Calculated properties

Q: What does MS0 give for TiCo2Al2 [R3m] (-3% uniaxial strain along [0001], other dimensions held)?
A: The density of electronic states g(E) within roughly 0.2 eV on either side of the Fermi level is 0.796 states/eV per atom, the near-E$_{F}$ spin polarization is -18.33 % and the maximum spin magnetic moment on a single atom is 1.386 Bohr magnetons.

Task: estimate the TM result for CrPd$_{4}$Au$_{3}$ [I4/mmm].
Answer: density of electronic states g(E) within roughly 0.2 eV on either side of the Fermi level 0.612 states/eV per atom, near-E$_{F}$ spin polarization 50.63 % and maximum spin magnetic moment on a single atom 3.159 Bohr magnetons